Simulation summary

At the PBEsol level, t-HfO<sub>2</sub>:Gd (P42/nmc) with 6.25% Gd on the cation sublattice and 1.56% charge-compensating V_O on the O sublattice (ε<sub>xx</sub> = ε<sub>yy</sub> = -1% referred to the polar phase's (001) plane, this phase's own lowest-energy orientation, one SQS realization, Hf<sub>30</sub>Gd<sub>2</sub>O<sub>63</sub>) (remark: not checked against measurements; the tetragonal cell is distorted, and is tetragonal only on average) shows a length of the middle pseudocubic axis of 5.111 angstrom.